the reaction AlH2(acac)* → AlH(acac)* + H* on Ru(0001), acac: acetylacetonate by non-spin-polarized r2SCAN+rVV10//rev-vdW-DF2 (remark: the same calculation in rev-vdW-DF2 missed its lab check; these minima needn't be the lowest) -> forward barrier height from the neighboring reactant-side minimum to the saddle point 0.069 eV, reverse activation energy relative to the adjacent product-side local minimum 0.028 eV
surface reaction CH$_{3}$CH$_{2}$CHCH$_{2}$_ads → CH$_{3}$CHCHCH$_{2}$_ads + H_ads on single-crystal Rh(211) by non-spin-polarized r2SCAN+rVV10//rev-vdW-DF2 in VASP (remark: the same calculation in rev-vdW-DF2 missed its lab check; these minima needn't be the lowest) -> forward barrier height from the neighboring reactant-side minimum to the saddle point 0.036 eV, reverse activation energy relative to the adjacent product-side local minimum 0.513 eV
the reaction CH2CH(O)CHCH* + O* → CH2CH(O)CHC* + OH* on Ir(111) by non-spin-polarized r2SCAN+rVV10//rev-vdW-DF2 in VASP (remark: the same calculation in rev-vdW-DF2 missed its lab check; these minima needn't be the lowest) -> forward barrier height from the neighboring reactant-side minimum to the saddle point 1.160 eV, reverse activation energy relative to the adjacent product-side local minimum 1.008 eV
*CH$_{2}$CHC(O)CHCHCCH + *O → *CHCHC(O)CHCHCCH + *OH on Mo(110) by non-spin-polarized r2SCAN+rVV10//rev-vdW-DF2 in VASP (remark: the same calculation in rev-vdW-DF2 missed its lab check; these minima needn't be the lowest) -> forward barrier height from the neighboring reactant-side minimum to the saddle point 1.252 eV, reverse activation energy relative to the adjacent product-side local minimum 0.388 eV